Simulation summary

Within r²SCAN+rVV10, the reaction O-H* + Ru(acac)3 → O-Ru(acac)2* + Hacac (Ru(acac)3 = tris(acetylacetonato)ruthenium) at a full inhibitor layer of (dimethylamino)trimethylsilane (bound by SiMe3(NMe2) + H* → SiC3H9* + C2H7N; 2.8 per nm²), less one molecule per cell, on amorphous SiO<sub>2</sub> with 4.1 OH/nm² (1.45 nm² cell) (remark: not checked against measurements; one patch of a glass that a learned potential made; the slab has a lower form; the top may be a constrained point on the way into the layer) is found to have an energy of the transition state with respect to the separated reactants of 0.86 eV.